DFT-r2SCAN predicts that Ba2 Bi2 S5 [#12] has a mean distance from Ba to its 7 nearest neighbours of 3.252 Å.